KAlSe2 in I4/mcm, no. 140 | DFT (PBEsol) | onset of strong absorption (10 per μm) 3.675 eV | reflectance at 589 nm 19.41 % | refractive index at 589 nm 2.575 | extinction coefficient at 589 nm 0.000 | refractive index at 193 nm 1.948 | extinction coefficient at 193 nm 2.060
Al4N3P in Cm, no. 8 | r2SCAN meta-GGA | onset of strong absorption (10 per μm) 4.278 eV | reflectance at 589 nm 18.80 % | refractive index at 589 nm 2.530 | extinction coefficient at 589 nm 0.036 | refractive index at 193 nm 2.814 | extinction coefficient at 193 nm 1.448
indium(III) telluride in I4_1md, no. 109 | DFT (PBEsol) | onset of strong absorption (10 per μm) 2.095 eV | reflectance at 589 nm 32.03 % | refractive index at 589 nm 3.538 | extinction coefficient at 589 nm 0.477 | refractive index at 193 nm 1.198 | extinction coefficient at 193 nm 2.035
antimony selenobromide in P3m1, no. 156 | DD-RSH-CAM | onset of strong absorption (10 per μm) 2.235 eV | reflectance at 589 nm 33.86 % | refractive index at 589 nm 3.741 | extinction coefficient at 589 nm 0.384 | refractive index at 193 nm 0.824 | extinction coefficient at 193 nm 2.138
BeCd3Se2Te2 in Pmm2, no. 25 | revM11 | onset of strong absorption (10 per μm) 6.353 eV | reflectance at 589 nm 12.02 % | refractive index at 589 nm 2.062 | extinction coefficient at 589 nm 0.000 | refractive index at 193 nm 2.647 | extinction coefficient at 193 nm 0.162
silver phosphate in P-43n, no. 218, +2.25% biaxial strain in the (001) plane | HSE06 hybrid DFT | onset of strong absorption (10 per μm) 5.095 eV | reflectance at 589 nm 8.578 % | refractive index at 589 nm 1.828 | extinction coefficient at 589 nm 0.011 | refractive index at 193 nm 2.140 | extinction coefficient at 193 nm 0.470; vs experiment: unstrained Ag3PO4 (cubic H2_1, P-43n): refractive index 1.975 (at 589 nm)
cubic perovskite KYbF3 in Pm-3m, no. 221 | HSE06 hybrid DFT | onset of strong absorption (10 per μm) 9.623 eV | reflectance at 589 nm 2.899 % | refractive index at 589 nm 1.410 | extinction coefficient at 589 nm 0.000 | refractive index at 193 nm 1.471 | extinction coefficient at 193 nm 0.000
Ga3Al5PAs7 in Pm, no. 6 | PBE0-1/3 | onset of strong absorption (10 per μm) 4.174 eV | reflectance at 589 nm 22.61 % | refractive index at 589 nm 2.813 | extinction coefficient at 589 nm 0.000 | refractive index at 193 nm 3.481 | extinction coefficient at 193 nm 3.351
indium tellurate in Cmce, no. 64 | r2SCAN meta-GGA | onset of strong absorption (10 per μm) 3.265 eV | reflectance at 589 nm 15.24 % | refractive index at 589 nm 2.271 | extinction coefficient at 589 nm 0.134 | refractive index at 193 nm 2.075 | extinction coefficient at 193 nm 0.636
Zn4HfGeO8 in C2/m, no. 12 | DFT (PBEsol) | onset of strong absorption (10 per μm) 3.904 eV | reflectance at 589 nm 15.45 % | refractive index at 589 nm 2.295 | extinction coefficient at 589 nm 0.031 | refractive index at 193 nm 2.116 | extinction coefficient at 193 nm 0.854
NaNCO in Pm, no. 6 | evGW0@r²SCAN | onset of strong absorption (10 per μm) 9.111 eV | reflectance at 589 nm 4.479 % | refractive index at 589 nm 1.537 | extinction coefficient at 589 nm 0.000 | refractive index at 193 nm 1.696 | extinction coefficient at 193 nm 0.000
cadmium titanate in Pnma, no. 62, +1.6% uniaxial strain along [001] | EV93 | onset of strong absorption (10 per μm) 2.701 eV | reflectance at 589 nm 24.20 % | refractive index at 589 nm 2.936 | extinction coefficient at 589 nm 0.000 | refractive index at 193 nm 1.867 | extinction coefficient at 193 nm 1.280
LaAlHfO5 in C2/c, no. 15 | r2SCAN meta-GGA | onset of strong absorption (10 per μm) 5.410 eV | reflectance at 589 nm 11.23 % | refractive index at 589 nm 2.008 | extinction coefficient at 589 nm 0.000 | refractive index at 193 nm 2.507 | extinction coefficient at 193 nm 0.681
Hg4Se3S in Cm | MVS | onset of strong absorption (10 per μm) 3.049 eV | refractive index at 589 nm 2.932 | extinction coefficient at 589 nm 0.038 | refractive index at 193 nm 1.554 | extinction coefficient at 193 nm 1.988
CdHfN2 in I41/amd, on the lattice of ZnHfN2 | r2SCAN meta-GGA | onset of strong absorption (10 per μm) 3.467 eV | reflectance at 589 nm 25.58 % | refractive index at 589 nm 3.046 | extinction coefficient at 589 nm 0.000 | refractive index at 193 nm 2.233 | extinction coefficient at 193 nm 1.393
2H-tungsten ditelluride | TM | onset of strong absorption (10 per μm) 1.414 eV | reflectance at 589 nm 45.06 % | refractive index at 589 nm 4.638 | extinction coefficient at 589 nm 1.408 | refractive index at 193 nm 1.602 | extinction coefficient at 193 nm 1.914
SrPbSn2O6 in I-42m, no. 121, +3% biaxial strain in the (100) plane | HSE06 hybrid DFT | onset of strong absorption (10 per μm) 4.592 eV | reflectance at 589 nm 12.76 % | refractive index at 589 nm 2.112 | extinction coefficient at 589 nm 0.000 | refractive index at 193 nm 2.332 | extinction coefficient at 193 nm 0.977
Hf2TiS6 in R-3, no. 148, at 2 GPa | r²SCAN+D3(BJ) | onset of strong absorption (10 per μm) 1.536 eV | reflectance at 589 nm 40.00 % | refractive index at 589 nm 3.905 | extinction coefficient at 589 nm 1.405 | refractive index at 193 nm 2.055 | extinction coefficient at 193 nm 1.550
SrTaNO2 in Pmc2_1, no. 26 | LC-ωPBE | onset of strong absorption (10 per μm) 7.750 eV | reflectance at 589 nm 10.50 % | refractive index at 589 nm 1.959 | extinction coefficient at 589 nm 0.000 | refractive index at 193 nm 2.195 | extinction coefficient at 193 nm 0.000
Al3BNP3 in Cm, +1% biaxial strain in the (010) plane | revM06 | onset of strong absorption (10 per μm) 4.367 eV | reflectance at 589 nm 21.08 % | refractive index at 589 nm 2.698 | extinction coefficient at 589 nm 0.000 | refractive index at 193 nm 3.674 | extinction coefficient at 193 nm 1.803
Cd3ZnS4 in R-3m, no. 166, at 12 GPa | HSE06 hybrid DFT | onset of strong absorption (10 per μm) 3.907 eV | reflectance at 589 nm 23.39 % | refractive index at 589 nm 2.873 | extinction coefficient at 589 nm 0.008 | refractive index at 193 nm 2.023 | extinction coefficient at 193 nm 2.716
Ruddlesden-Popper Ba2ZrO4 in I4/mmm, no. 139, +2% uniaxial strain along [001] | HSEsol | onset of strong absorption (10 per μm) 5.535 eV | reflectance at 589 nm 11.24 % | refractive index at 589 nm 2.009 | extinction coefficient at 589 nm 0.000 | refractive index at 193 nm 2.721 | extinction coefficient at 193 nm 0.768
Zr2HfS2Se4 in P3m1, no. 156, +1.5% biaxial strain in the (0001) plane | HSE06 hybrid DFT | onset of strong absorption (10 per μm) 2.145 eV | reflectance at 589 nm 35.87 % | refractive index at 589 nm 3.943 | extinction coefficient at 589 nm 0.401 | refractive index at 193 nm 2.302 | extinction coefficient at 193 nm 1.961
manganese selenide in P-3m1, no. 164 | HSE06 hybrid DFT | onset of strong absorption (10 per μm) 3.218 eV | reflectance at 589 nm 19.91 % | refractive index at 589 nm 2.611 | extinction coefficient at 589 nm 0.000 | refractive index at 193 nm 2.211 | extinction coefficient at 193 nm 1.281; vs experiment: MnSe (Fm-3m): refractive index 2.83 (long-wavelength limit, n infinity)